First-principles data

We ran rev-vdW-DF2 on CCHCHCC adsorbed on O-precovered Rh(211) with 16.9 O atoms per nm² (slab cell with a surface area of 1.07 nm²) (remark: the surface itself rearranges; the layer rearranges into a higher form than its reference, and a lower one may exist; the layer has a lower arrangement that the search missed; may include a further rebuilding of the surface; the layer is metastable) and found that its shortest C-Rh distance (adsorbate C, surface Rh) is 1.96 Å, its maximum C–C bond distance in the adsorbate is 1.46 Å and its longest C-H bond length in the adsorbate is 1.10 Å.